r2SCAN+rVV10 run on AgAlSnS4 in I-4 finished: lattice thermal conductivity along a at 300 K by the Boltzmann equation in r2SCAN = 2.37 W/(m K), lattice thermal conductivity along b at 300 K by the Boltzmann equation in r2SCAN = 2.37 W/(m K), lattice thermal conductivity along c at 300 K by the Boltzmann equation in r2SCAN = 2.28 W/(m K), free path beyond which half of the heat is carried at 300 K by the Boltzmann equation in r2SCAN = 50.8 nm, mean lattice thermal conductivity with one isotope of each element at 300 K by the Boltzmann equation in r2SCAN = 2.36 W/(m K), share of the heat-carrying phonons' scattering that is by four-phonon collisions at 300 K by the Boltzmann equation in r2SCAN = 20.6 %
DFT (r2SCAN) run on CaTi(BO3)2 in R-3 finished: lattice thermal conductivity along a at 300 K by the Boltzmann equation in r2SCAN = 9.96 W/(m K), lattice thermal conductivity along b at 300 K by the Boltzmann equation in r2SCAN = 9.96 W/(m K), lattice thermal conductivity along c at 300 K by the Boltzmann equation in r2SCAN = 5.91 W/(m K), free path beyond which half of the heat is carried at 300 K by the Boltzmann equation in r2SCAN = 22.4 nm, mean lattice thermal conductivity with one isotope of each element at 300 K by the Boltzmann equation in r2SCAN = 8.73 W/(m K), share of the heat-carrying phonons' scattering that is by four-phonon collisions at 300 K by the Boltzmann equation in r2SCAN = 4.8 %
r2SCAN+rVV10 run on Ca2AsCl in R-3m finished: lattice thermal conductivity along a at 300 K by the Boltzmann equation in r2SCAN = 1.76 W/(m K), lattice thermal conductivity along b at 300 K by the Boltzmann equation in r2SCAN = 1.76 W/(m K), lattice thermal conductivity along c at 300 K by the Boltzmann equation in r2SCAN = 1.23 W/(m K), free path beyond which half of the heat is carried at 300 K by the Boltzmann equation in r2SCAN = 5.0 nm, mean lattice thermal conductivity with one isotope of each element at 300 K by the Boltzmann equation in r2SCAN = 1.60 W/(m K), share of the heat-carrying phonons' scattering that is by four-phonon collisions at 300 K by the Boltzmann equation in r2SCAN = 22.0 %
DFT (r2SCAN) run on ScAl(BO3)2 in R-3, No. 148 finished: lattice thermal conductivity along a at 300 K by the Boltzmann equation in r2SCAN = 22.80 W/(m K), lattice thermal conductivity along b at 300 K by the Boltzmann equation in r2SCAN = 22.80 W/(m K), lattice thermal conductivity along c at 300 K by the Boltzmann equation in r2SCAN = 19.79 W/(m K), free path beyond which half of the heat is carried at 300 K by the Boltzmann equation in r2SCAN = 44.6 nm, mean lattice thermal conductivity with one isotope of each element at 300 K by the Boltzmann equation in r2SCAN = 22.00 W/(m K), share of the heat-carrying phonons' scattering that is by four-phonon collisions at 300 K by the Boltzmann equation in r2SCAN = 3.1 %
DFT (r2SCAN) run on Mg2HgCdS4 in I-42m finished: lattice thermal conductivity along a at 300 K by the Boltzmann equation in r2SCAN = 4.67 W/(m K), lattice thermal conductivity along b at 300 K by the Boltzmann equation in r2SCAN = 4.67 W/(m K), lattice thermal conductivity along c at 300 K by the Boltzmann equation in r2SCAN = 2.06 W/(m K), free path beyond which half of the heat is carried at 300 K by the Boltzmann equation in r2SCAN = 16.4 nm, mean lattice thermal conductivity with one isotope of each element at 300 K by the Boltzmann equation in r2SCAN = 3.87 W/(m K), share of the heat-carrying phonons' scattering that is by four-phonon collisions at 300 K by the Boltzmann equation in r2SCAN = 25.2 %
DFT (r2SCAN) run on copper magnesium tin selenide (Cu2MgSnSe4) in I-4, No. 82 finished: lattice thermal conductivity along a at 300 K by the Boltzmann equation in r2SCAN = 4.47 W/(m K), lattice thermal conductivity along b at 300 K by the Boltzmann equation in r2SCAN = 4.47 W/(m K), lattice thermal conductivity along c at 300 K by the Boltzmann equation in r2SCAN = 4.71 W/(m K), free path beyond which half of the heat is carried at 300 K by the Boltzmann equation in r2SCAN = 174.6 nm, mean lattice thermal conductivity with one isotope of each element at 300 K by the Boltzmann equation in r2SCAN = 4.59 W/(m K), share of the heat-carrying phonons' scattering that is by four-phonon collisions at 300 K by the Boltzmann equation in r2SCAN = 15.0 %
DFT (r2SCAN) run on LiCuO in I4/mmm, No. 139 finished: lattice thermal conductivity along a at 300 K by the Boltzmann equation in r2SCAN = 8.45 W/(m K), lattice thermal conductivity along b at 300 K by the Boltzmann equation in r2SCAN = 8.45 W/(m K), lattice thermal conductivity along c at 300 K by the Boltzmann equation in r2SCAN = 6.59 W/(m K), free path beyond which half of the heat is carried at 300 K by the Boltzmann equation in r2SCAN = 48.6 nm, mean lattice thermal conductivity with one isotope of each element at 300 K by the Boltzmann equation in r2SCAN = 7.94 W/(m K), share of the heat-carrying phonons' scattering that is by four-phonon collisions at 300 K by the Boltzmann equation in r2SCAN = 13.5 %
DFT (r2SCAN) run on spinel CdAl2O4 in Fd-3m finished: lattice thermal conductivity along a at 300 K by the Boltzmann equation in r2SCAN = 11.28 W/(m K), lattice thermal conductivity along b at 300 K by the Boltzmann equation in r2SCAN = 11.28 W/(m K), lattice thermal conductivity along c at 300 K by the Boltzmann equation in r2SCAN = 11.28 W/(m K), free path beyond which half of the heat is carried at 300 K by the Boltzmann equation in r2SCAN = 56.5 nm, mean lattice thermal conductivity with one isotope of each element at 300 K by the Boltzmann equation in r2SCAN = 11.44 W/(m K), share of the heat-carrying phonons' scattering that is by four-phonon collisions at 300 K by the Boltzmann equation in r2SCAN = 3.0 %